DFT results

second transition state in the aqueous cleavage of the P-O bond of PO(OH)2-OPO(OH)2 (a cluster model of phosphosilicate glass) by F⁻, 3 further explicit waters, etchant at 1 mol/L, associative path; at this point: P-O breaks and 2 H transfers
functional: B3LYP-D4/C-PCM
P–O distance to the leaving group: 2.115 angstrom
magnitude of the imaginary vibrational frequency: 138 cm-1

adsorbate-free Cu(111), C atom (in C2H6N; bonded to 3 H and N; one of 2 alike) of the adsorbed product of the step SiMe3(NMe2) → SiMe3* + NMe2*, coverage 1.14 per nm²
functional: r2SCAN ΔSCF on r2SCAN+rVV10 geometries
remark: its lab check passed, but had no case like this; the product may have lower forms
C 1s core-electron binding energy (CEBE) from EF on a scale anchored to one measured line: 284.94 eV

amorphous SiO₂ with a methylated surface, used as a model of SiOCH, having 2.8 Si-CH₃ and 1.4 OH per square nanometer, reaction OH* + HCOOH → O2CH* + H2O, 1.45 nm² cell, gas at 10 Pa
functional: transition-state theory on r2SCAN+rVV10
remark: this method missed its lab check on sticking probabilities; one patch of a glass that a learned potential made; the saddle covers only part of the step; the slab may have a lower form
log10(r_net / s⁻¹) per site at 150 °C, competing reactions neglected: -2.6
log10(r_net / s⁻¹) per site at 250 °C, competing reactions neglected: -2.3
log10(r_net / s⁻¹) per site at 350 °C, competing reactions neglected: -2.1
log10(r_net / s⁻¹) per site at 450 °C, competing reactions neglected: -1.9

Al₃Sc (Pm3̄m), L12 structure, in shear on (111) along [11-2], other stresses relaxed
functional: r²SCAN
volume strain εV under 1.4% applied shear strain: 0.0 %
volume strain εV under 3.5% applied shear strain: 0.1 %
volume strain εV under 7% applied shear strain: 0.3 %
volume strain εV under 10.5% applied shear strain: 0.7 %
volume strain εV under 14% applied shear strain: 1.3 %
volume strain εV under 17.5% applied shear strain: 1.9 %

the reaction Ru(tmm)(CO)3* → Ru(CH2C(CH)CH2)(CO)3* + H* on Ru(0001) precovered with 10.1 H per nm², 1.59 nm² cell, tmm: trimethylenemethane
functional: rev-vdW-DF2
remark: this method missed its lab check on clean surfaces' barriers; the search may have missed a lower arrangement of the layer
energy of the activated complex relative to the reactant in the gas phase: -2.50 eV
change in apparent activation energy relative to the clean surface, both measured from the gas phase: 0.53 eV

activated complex of the gas-phase reaction in which Si₂H₆ silylates Ir(CH₂CHCH₂)(CO)₃ to yield Ir(SiH₃)(CO)₃ and SiH₃CH₂CHCH₂, singlet path, step 2 of 2
functional: ωB97X-D3(BJ)
Ir-C bond length (bond that breaks during the reaction): 2.39 angstrom
Ir-C MBO (bond broken on reaction): 0.25
scissile Si–Si bond distance: 3.42 angstrom
Mayer bond order of the silicon–silicon bond that breaks during the reaction: 0.05
iridium–silicon distance for the bond that the reaction forms: 2.43 angstrom
Ir-Si Mayer bond order (bond formed by the reaction): 0.75

amorphous Al2O3 with 7.2 OH per nm², reaction O-H* + WCl5 → O-WCl4* + HCl at a full inhibitor layer of acetylacetone (enol) (bound by Hacac + OH* → C5H7O2* + H2O; 3.6 per nm²), 1.11 nm² cell, gas at 10 Pa
functional: transition-state theory on r2SCAN+rVV10
remark: not checked against measurements; a surface atom is drawn up, over an unknown barrier; an unconfirmed saddle; one patch of a glass that a learned potential made; the slab has a lower form; with estimated vibrations
Ea(from adsorbed state, 400 °C) in the Arrhenius rate law: 1.50 eV
base-10 logarithm of the Arrhenius A factor for reaction from the adsorbed precursor state in s⁻¹ at 400 °C: 12.1
common logarithm of the forward reaction rate coefficient (per second, from the adsorbed state) at 400 °C: 0.9
log10 of the reverse rate constant in s⁻¹ at 400 °C: 3.9
log10 of the reaction probability at 400 °C: -11.8

L12 Al₃Zr (Pm3̄m)
functional: PBEsol
lattice constant a: 4.072 angstrom
expt.: a = 4.05 Å (L12 (α′, metastable))

scission by aqueous OH⁻ of the Hf–N bond in a Hf(OH)₃-NHHf(OH)₃ cluster modeling the oxidized surface of hafnium nitride, 3 further explicit waters, etchant at 1 mol/L, hydrolysis
functional: r2SCAN-D4/SMD//B3LYP-D4
remark: this method missed its lab check; the metal has fewer neighbors than in many solids, so may react far more easily than its film; the metal may hold too few waters; ωB97M-V's barriers on metals are below measured ones; forms with a further bridge, which can be much lower, were left out
Gibbs free energy barrier at 25 °C (largest rise from the reactants or any preceding minimum): 41.7 kJ mol⁻¹
log10 of the Eyring rate constant per bond (s⁻¹) at 25 °C and 1 M etchant: 5.5

electron-impact dissociative attachment of SiH₃O gas forming Si(O)H₂ and H⁻, parent molecule: siloxy radical
functional: ωB97M-V//ωB97X-D3(BJ)
remark: not checked against measurements
minimum energy thermochemically required for the reaction at 0 K: 0.52 eV

monolayer MoS2, with one top S in 16 missing, etch step HCl(g) → Cl (on 1 Mo) + H (on 2 Mo) (HCl splitting its H-Cl bond, starting over Mo and S), 1.40 nm² cell
functional: rev-vdW-DF2//r2SCAN+rVV10
remark: not checked against measurements
reactant adsorption energy before reaction (negative means binding): -0.23 eV
product energy with respect to the separated reactants: -0.10 eV

bare Cu(111) versus methylated amorphous SiO₂ (a model of SiOCH), with 2.8 Si-CH₃ and 1.4 OH per nm², initial uptake of RuO4 after the inhibitor pyrrole (100 Pa; a full layer wherever it stays), precursor at 10 Pa
functional: transition-state theory on r2SCAN+rVV10 (no better than guessing on published processes)
remark: this method missed its lab check on sticking probabilities; first steps on ideal surfaces, not a film's selectivity; one patch of a glass that a learned potential made; the slab may have a lower form; this approach missed its lab check on selectivity; uptake on Cu(111) is rough; uptake on SiOCH may be too low
log10 of the uptake selectivity for Cu(111) over SiOCH (ratio of rates) at 150 °C: 13.2
log10 of the uptake selectivity for Cu(111) over SiOCH (ratio of rates) at 250 °C: 11.5
log10 of the uptake selectivity for Cu(111) over SiOCH (ratio of rates) at 350 °C: 10.2